First-principles data

crystal & symmetry & case & theory & remark & result & measured \\
\hline
Nb2MoGe2 & P4/mbm & - & r²SCAN+D3(BJ)-ATM & - & density of states within about 0.2 eV of the Fermi level 0.577 states/eV per atom & - \\
trigonal ordered SnS$_{1.5}$Te$_{0.5}$ & P3m1 & uniaxial [1-100] strain of +1.5% & LDA & - & density of states within about 0.2 eV of the Fermi level 0.254 states/eV per atom & - \\
orthorhombic BiSb$_{3}$Y$_{4}$ & Cmmm & - & SCAN+rVV10 & - & density of states within about 0.2 eV of the Fermi level 0.123 states/eV per atom & - \\
monoclinic CoCuMo & P2$_{1}$/m & lattice fixed to that of MoIrCo & r²SCAN & - & density of states within about 0.2 eV of the Fermi level 0.604 states/eV per atom & - \\
tetragonal CuMgSe$_{4}$Zn$_{2}$ & I-42m & - & PBEsol & - & density of states within about 0.2 eV of the Fermi level 0.621 states/eV per atom & - \\
trigonal HfSe$_{3}$TeV & P3m1 & lattice fixed to that of HfTaSe$_{3}$Te & rVV10 & - & density of states within about 0.2 eV of the Fermi level 0.462 states/eV per atom; spin polarisation near the Fermi level 76.12 %; shear modulus (Hill average) 16.13 GPa; Young's modulus (Hill average) 40.82 GPa; elastic constant C11 83.84 GPa; elastic constant C12 32.44 GPa & - \\
In3Pt2Ga4 & C2/m & on the lattice of Mg3Pt2Ga4 & PBEsol & - & density of states within about 0.2 eV of the Fermi level 0.421 states/eV per atom & - \\
Fe2In & P-3m1 & on the lattice of Fe2Al & LDA & - & density of states within about 0.2 eV of the Fermi level 0.832 states/eV per atom; mean Fermi velocity 3.567 10⁵ m/s; spin polarisation near the Fermi level -18.84 %; largest spin moment on one atom 1.882 μB & - \\
tetragonal CoFe$_{3}$Mn & I4mm & - & PBEsol & doubtful & density of states within about 0.2 eV of the Fermi level 0.858 states/eV per atom; spin polarisation near the Fermi level 28.67 % & - \\
B2 ruthenium aluminide & - & sheared by +4.5% between the [001] and [110] axes & PBEsol & - & density of states within about 0.2 eV of the Fermi level 0.778 states/eV per atom; mean Fermi velocity 5.616 10⁵ m/s; energy relative to the unstrained cell 11.70 meV/atom; shear stress 6.291 GPa & - \\
rhombohedral C$_{4}$Si$_{3}$W & R3m & - & HSE06 & - & density of states within about 0.2 eV of the Fermi level 0.128 states/eV per atom & - \\
tetragonal CuPd$_{7}$ & I4/mmm & lattice fixed to that of Ag$_{7}$Cu & optB88-vdW & - & density of states within about 0.2 eV of the Fermi level 1.777 states/eV per atom & - \\
orthorhombic C$_{2}$TiZr$_{2}$ & Immm & - & HSE12 & - & density of states within about 0.2 eV of the Fermi level 0.353 states/eV per atom & - \\
Sc2PSb & P63/mmc & - & optB88-vdW & - & density of states within about 0.2 eV of the Fermi level 0.361 states/eV per atom & - \\
tetragonal GeInPt$_{5}$ & P4/mmm & (001) in-plane biaxial strain of +1.5%, no out-of-plane cell relaxation & r²SCAN+SOC & - & density of states within about 0.2 eV of the Fermi level 0.493 states/eV per atom & - \\
trigonal Dy$_{2}$O$_{2}$Se & P-3m1 & - & HSE06 & - & density of states within about 0.2 eV of the Fermi level 1.142 states/eV per atom; spin polarisation near the Fermi level -100 %; largest spin moment on one atom 4.898 μB & ordered moment 9 μB (for Dy, 1.5 K) \\